Computed values

CH$_3$N(CH$_2$)CHC(CH$_2$)O(ads) → CH$_2$N(CH$_2$)CHC(CH$_2$)O(ads) + H(ads) on the Cu(111) surface by harmonic transition-state theory on RPBE//rev-vdW-DF2 => log10 of the forward rate constant in s⁻¹ (200 °C) 1.3, log10 of the forward rate constant in s⁻¹ (300 °C) 3.3, log10 of the forward rate constant in s⁻¹ (400 °C) 4.6, log10 of the backward rate constant in s⁻¹ (300 °C, per site at unit coverages) 10.2
gas-phase electron-impact dissociative ionization e + SnCl$_2$(OH)$_2$ → SnCl$_2$(OH)⁺ + OH + 2e by PBE0-D3(BJ)//ωB97X-D3(BJ) (remark: not checked against measurements) => thermochemical threshold energy at 0 K 12.00 eV
TiSi$_2$ (No. 70), freestanding 0.64-nm-thick (001)-oriented thin film, short axis a, long axis c, 3 layers of atoms, ordered O adsorption on the top surface only, areal density 5.1 at./nm², temperature 300 K, transport direction [100] by PBEsol on rescaled r2SCAN geometries (remark: not checked against measurements) => ballistic conductance per width 2.79 G₀/nm, ballistic conductance per cross-sectional area 0.339 ×10¹⁵ S/m², ratio to the bulk's ballistic conductance per area 0.504, ratio to the bulk's conductivity (at the same constant relaxation time) 0.224, ratio to the clean film's ballistic conductance (along the same crystal direction) 0.545
MoF$_6$ on an amorphous InGaZnO$_4$ film surface with [OH] = 6.9 nm⁻², coverage 0.86 per nm², reacted: MoOF6 (with O from the surface, on In and Zn) by HSE06-D3//r2SCAN+rVV10 (remark: not checked against measurements; one small patch, and a learned potential made the glass; the surface is metastable, as it has a lower form; other products may be lower) => reactive adsorption energy from the gas (negative if exothermic) -2.40 eV
zinc-blende CdS (F-43m), interstitial Si by r2SCAN with HSE06 band edges (remark: a lower state may be missing; the guest may have taken a host atom's site; an unsure finite-size correction; such peaks were too low in GaN) => emission peak if radiative (hole capture at charge +3) 0.68 eV
the reaction Al(N(CH3)2)2(EtCp)* → Al(N(CH3)2)(EtCp)* + N(CH3)2* on Al/Co-terminated CoAl(110) by harmonic transition-state theory on r2SCAN+rVV10//rev-vdW-DF2 (remark: the same calculation in rev-vdW-DF2 missed its lab check on barriers; the slab's lower magnetic state isn't used) => log10 of the forward rate constant in s⁻¹ (200 °C) 2.2, log10 of the forward rate constant in s⁻¹ (300 °C) 4.0, log10 of the forward rate constant in s⁻¹ (400 °C) 5.2, log10 of the backward rate constant in s⁻¹ (300 °C, per site at unit coverages) 2.4, log10 of the reaction probability per collision from the gas (300 °C) 0.0
Σ37 (750)[001] symmetric tilt grain boundary in bcc Mo by DFT (r2SCAN) => shortest Mo-Mo distance 2.44 Å
amorphous HfO$_2$ with 6.7 OH/nm², reaction O-H* + Hf(MeCp)2Me(OMe) → O-Hf(MeCp)2Me* + MeOH (Hf(MeCp)2Me(OMe) = methoxo(methyl)bis(methylcyclopentadienyl)hafnium) at a full inhibitor layer of butylphosphonic acid (bound by BuPO3H2 + OH* → PC4H10O3* + H2O; 3.3 per nm²), 10 Pa gas pressure, 1.19 nm² cell by transition-state theory on r2SCAN+rVV10 (remark: not checked against measurements; a spectator ligand has slipped on or left its metal; no saddle was found; one patch of a glass that a learned potential made; the products lie above the transition state; with estimated vibrations) => log10 of the net rate per site in s⁻¹, ignoring competing reactions (150 °C) -30.0, log10 of the net rate per site in s⁻¹, ignoring competing reactions (250 °C) -24.7, log10 of the net rate per site in s⁻¹, ignoring competing reactions (350 °C) -21.0
gaseous RhI(CO)3, name: tricarbonyliodorhodium by CCSD(T)//ωB97X-D3(BJ) (remark: not checked against measurements; probably a little low, as the bonds to iodine come out too short) => vertical electron affinity 1.09 eV, anion vertical detachment energy 2.50 eV
alpha-quartz SiO2 (P3221), Al on Si's site next to interstitial H, charge -1, spin 1/2, about C1 symmetry, nucleus: O with 2 Si at 1.60 to 1.61 Å, 2.34 Å from the atom with the most spin by r2SCAN on HSE06 geometries (remark: this charge is never the stable one) => quadrupole coupling eQVzz/h of ¹⁷O -5.35 MHz, net spin on the atom (in its Voronoi cell) 0.026 electrons
gas-phase ion-pair formation e⁻ + FeCp(SiH3)(CO)2 → FeCp(SiH3)(CO)⁻ + CO⁺ + e⁻ by PBE0-D3(BJ)//ωB97X-D3(BJ) (remark: not checked against measurements; the double hybrid and the other functionals disagree) => thermochemical threshold energy at 0 K 14.31 eV
gas-phase reaction MoI2 → MoI + I by CCSD(T)//PBE0-D3(BJ) => bond dissociation enthalpy at 298 K 249.8 kJ/mol
amorphous TiO2, one He atom, at one cell's bottleneck, in a ring of 6 Ti and 6 O atoms, centred 1.34 Å from the nearest atom of the undisturbed glass, closest contact He to O 2.02 Å, at the transition state by r2SCAN+rVV10 (remark: a learned potential made the glass; bonds of the glass change) => Bader charge of He -0.03 e, largest displacement of an atom of the glass 1.21 Å, strain energy of the glass 0.86 eV
Ir(CH2CHCH) adsorbed on Ir(211) by rev-vdW-DF2 (remark: this method missed its lab check) => formation energy (against Ir(s), CH4(g) and H2(g)) 1.96 eV
Zr$_5$Pt$_3$ (No. 193), after r2SCAN structural relaxation by DFT (r2SCAN) => ballistic conductance per area (across the (0001) plane) 0.547 ×10¹⁵ S/m², ballistic conductance per area (across the (10-10) plane) 0.278 ×10¹⁵ S/m², ballistic conductance per area (across the (11-20) plane) 0.280 ×10¹⁵ S/m², ballistic conductance per area (across the (10-11) plane) 0.492 ×10¹⁵ S/m²
O interstitial in amorphous In$_2$O$_3$, at a site where it rests at charge 0 as a peroxide ion, with O bonded to In at 2.17 Å, In at 2.46 Å, In at 2.46 Å, and O bonded to In at 2.12 Å, In at 2.22 Å, Fermi level at the conduction band minimum, against ½O2 by hybrid DFT (HSE06) (remark: a learned potential made the glass; not checked against measurements, and a related check on crystals missed; a single hole may be bound too weakly; one site in one model; includes a lasting rearrangement of the glass) => formation energy (charge -1) 0.99 eV